First-principles data

Ba2CuO2F [R-3m], neutral O vacancy, 42-atom cell | r²SCAN | calculated max. energy gap near E$_F$ 1.410 eV | calculated HOMO-LUMO gap 1.410 eV